First-principles data

Within LAK, CaScCu2Si2 in P-3m1 is found to have a computed band gap of 0.00 eV. Within HSE06, ScAg3As2O8 in C2/m (at 6 GPa) (remark: without LO-TO splitting) is found to have a highest zone-center phonon frequency of 901 cm-1. Within CHGNet 0.3.0 (machine-learned potential), FeSi-type RuSi (+3% uniaxial strain along [001], other dimensions held) is found to have an energy relative to the unstrained cell of 4.226 meV/atom and a uniaxial stress, positive in tension of 3.132 GPa. Within HSE06, Pb4CdS3Se2 in R3m is found to have a computed band gap of 0.97 eV. Au2AgZn in P4/mmm (at 12 GPa) was studied in PBEsol, where its volume equals 15.0 Å³/atom. Within HSE03, AgCuNi2O4 in P-6m2 is found to have a volume of 11.0 Å³/atom. Within PET-MAD-S 1.6 (machine-learned potential), Pb7Si3C4 in R3m (remark: without LO-TO splitting) is found to have a highest zone-center phonon frequency of 1503 cm-1. Within PET-OMAD-S (machine-learned potential), Ti6PdIn in Pm-3 is found to have a longitudinal speed of sound in a polycrystal of 5.457 km/s, a transverse speed of sound in a polycrystal of 2.863 km/s and an elastic Debye temperature of 375.3 K.